At the r2SCAN level, MgPt9Zn2 (space group P4/mmm) shows a CIELAB lightness L* of 85, an a* coordinate in CIELAB color space of -4, a CIELAB b* (+ yellow, − blue) of 1 and a CIE 1976 a,b chroma of 4.